First-principles data

We ran MACE-MPA-0 (machine-learned potential) on La3YAl4O12 (space group Im-3m, cubic) (remark: doubtful: the cell and its end members may not have kept one structure) and found that its energy relative to the composition-weighted average of LaAlO3 and YAlO3 in their Pm-3m forms is 2.125 meV atom⁻¹.